Simulation summary

Q: What does r2SCAN+rVV10 give for Y2TeSe2 (space group Immm, orthorhombic)?
A: The magnetic moment is 0.00 Bohr magnetons per atom.

Task: estimate the a photodiode's simulation (drift-diffusion, with HSE06's gap and AMSET on r2SCAN's bands) result for K2Cd3Te4 (space group Pnma) (remark: for evenly absorbed light, since the calculation absorbs none).
Answer: photodiode cut-off frequency 0.46 GHz and saturation photocurrent density 80.7 A/cm²

Task: estimate the HSE result for Bi3ScMo2O12 (space group C2/c).
Answer: largest eigenvalue of the κ_l tensor at 300 K (HSE06 + BTE) 1.83 W/(m K)

Task: estimate the Boltzmann equation in r2SCAN+U result for MgNiP4O12 (space group C2/c, monoclinic) (remark: without scattering by spins).
Answer: ratio of maximum to minimum directional lattice thermal conductivity at 300 K from the Boltzmann transport equation with r2SCAN+U 1.24, lattice thermal conductivity along the least conductive direction at 300 K (BTE, r2SCAN+U) 2.33 W/(m K) and mean phonon thermal conductivity κ_ph at 300 K calculated using r2SCAN with a Hubbard U correction 2.57 W/(m K)

Task: estimate the r²SCAN result for Sc3PtSi3(001) (space group Pnma, orthorhombic).
Answer: surface energy γ 1.64 J/m^2

Q: What does HSE06 with independent particles give for wurtzite magnesium telluride (wavelength: 193)?
A: The optical absorption coefficient at 193 nm (HSE06 bands) is 140.92 per μm, the electronic contribution to the relative permittivity from HSE06 bands at the independent-particle level is 5.00 and the Abbe number from the HSE06 band structure is 13.6.

Task: estimate the r²SCAN result for HfTi2N2(011) (space group Immm, orthorhombic).
Answer: surface energy γ 2.32 J/m^2

Q: What does r2SCAN+DMFT at 600 K with a fixed double counting, paramagnetic, with an assumed rate for phonons give for Fe5Si3 (space group P63/mcm)?
A: The DMFT resistivity in the paramagnetic state at 600 K is 189 micro-ohm cm.

Task: estimate the HSEsol result for Sr3Ga2O6 (space group R-3, rhombohedral).
Answer: atomic volume 15.8 Å^3/atom

Task: estimate the r2SCAN+rVV10 result for Gd4Al4O11 (space group Pm).
Answer: heat of formation -3.48 eV per atom

Task: estimate the r²SCAN result for the (11-20) surface of GaAl2P3 (space group P3m1).
Answer: surface energy γ 1.00 J/m^2

Task: estimate the rev-vdW-DF2 result for Sn4As3 (space group R-3m, rhombohedral).
Answer: magnetic moment 0.00 Bohr magnetons per atom